First-principles data

At the r2SCAN level, Cu2BeGeTe4 (space group I-4, no. 82) shows a calculated bandgap energy of 0.17 eV.

According to r2SCAN, Rb6KO (space group C2/c, no. 15) has a calculated bandgap energy of 0.00 eV.